First-principles data

## W5Si3(110)/trigonal SiO2(10-11) junction, fit 2
r²SCAN+rVV10 results
shortest distance across: 1.85 Å

## LaSb(100) deposited on NaBiO3(0001)
r²SCAN+rVV10 with HSE06 band edges results
remark: this method failed a lab check: a barrier's change between two metals on one substrate
electron barrier: -0.739 eV
hole barrier: 3.37 eV

## Fd-3m Si(111) on P-3m1 Ba5Ta4O15(0001)
r²SCAN+rVV10 results
shortest distance across: 3.31 Å

## film of Ir(111) on corundum-structured Ga2O3(0001)
r²SCAN+rVV10 with HSE06 band edges results
electron barrier: 2.28 eV
experiment: Ir on Ga2O3 (β): Schottky barrier for electrons = 1.29 eV (n-type, e-beam evaporated contact, ideality factor 1.45, I-V)

## GaTe/MoSe2 van der Waals heterostructure
r²SCAN+rVV10 with HSE06 band edges results
electron barrier from the lower sheet into the upper: 0.257 eV

## tetragonal Cd2MgTe4Zn (I-4)
r2SCAN results
volume: 33.1 Å³ per atom

## Fm-3m Al(111) on Pnma GdAlO3(100)
r²SCAN+rVV10 results
remark: this method failed a lab check: work of separation
work of separation: 1.17 J/m²

## BiAlO3(11-20) on top of BaSrTi2O6(100) [perovskite (110)]
r²SCAN+rVV10 with HSE06 band edges results
valence offset (film less substrate): -0.0822 eV
conduction offset (film less substrate): 0.293 eV

## HfSe2/WSSe van der Waals heterostructure
r²SCAN+rVV10 results
binding energy: 15.7 meV/Å²
spacing: 3.54 Å
interface dipole: 0.0665 eV

## Pa-3 SrN2O6(111) on R-3m Sb2Te3(0001)
r²SCAN+rVV10 results
work of separation: 0.164 J/m²
shortest distance across: 3.23 Å
interface dipole: 0.181 eV

## MgB2(10-11)/RbIO3(11-20) junction
r²SCAN+rVV10 results
shortest distance across: 1.32 Å
interface dipole: -1.57 eV

## 1L-MoS2 supported on Nb(110)
r²SCAN+rVV10 with HSE06 band edges results
remark: the sheet didn't stay whole; this method failed a lab check: a barrier's change between two contacts, against spectra
electron barrier: 0.819 eV
hole barrier: 1.26 eV

## film of Ga(010) on Y2O3(110)
r²SCAN+rVV10 results
remark: this method failed a lab check: a work of adhesion's change between two substrates
work of separation: 1.00 J/m²
work of adhesion (at most twice the metal's surface energy): 0.999 J/m²
contact angle: 104 degrees

## Cu3PSe4(010)/Ho2O2Se(0001) junction
r²SCAN+rVV10 results
work of separation: 0.719 J/m²
shortest distance across: 2.02 Å
interface dipole: 0.754 eV

## CaFI/WSeTe van der Waals heterostructure
HSE06 with r²SCAN's spin-orbit shift results
calculated lower sheet's gap: 1.49 eV
calculated upper sheet's gap: 5.25 eV

## LaRh(010)/CaMg2Bi2(0001) junction
r²SCAN+rVV10 results
remark: this method failed a lab check: work of separation
work of separation: 1.33 J/m²

## Sn(100)/V(110) junction
r²SCAN+rVV10 results
work of separation: 2.95 J/m²
shortest distance across: 2.75 Å
contact potential: -0.844 eV

## Au(100) deposited on cubic GaN(100)
r²SCAN+rVV10 with HSE06 band edges results
remark: this method failed a lab check: a barrier's change between two metals on one substrate
electron barrier: 1.02 eV
hole barrier: 1.99 eV
experiment: Au on GaN: Schottky barrier for electrons = 0.88 eV (n-type), Schottky barrier for holes = 1.9 eV (chemically cleaned, air-exposed surface, SXPS)

## GaF3(10-14)/AlF3(10-14) junction, fit 2
r²SCAN+rVV10 results
work of separation: 2.45 J/m²
shortest distance across: 1.81 Å
interface dipole: -0.759 eV

## I4/mmm SnF4(001) on P63/mmc MoSe2(0001)
r²SCAN+rVV10 with HSE06 band edges results
valence offset (film less substrate): -5.60 eV
conduction offset (film less substrate): -1.46 eV

## La2Zr2O7(110)/CuInS2(110) junction
r²SCAN+rVV10 results
work of separation: 0.730 J/m²
shortest distance across: 2.04 Å
interface dipole: -1.48 eV

## Al(100)/ZrSiO4(110) junction
r²SCAN+rVV10 results
remark: this method failed a lab check: work of separation
work of separation: 0.924 J/m²

## IrTa on an a-HfO2 substrate
r²SCAN with HSE06 band edges results
remark: a learned potential made the glass; doubtful
hole barrier: 3.89 eV

## Al0.1875Ga0.8125As0.875P0.125/In0.0625Al0.9375P on Al0.1875Ga0.8125P(110)
HSE06 + SOC results
electron barrier from the first layer into the second: -0.240 eV
hole barrier from the first layer into the second: 1.08 eV
calculated first layer's gap: 1.28 eV
calculated second layer's gap: 2.12 eV